DFT results

Compound; Space group; Functional; Computed smallest direct gap [eV]
K2InH5; P4/mmm; GW (G0W0@HSE06); 3.842
Mg₅OSe₄; Immm, No. 71; WC; 1.312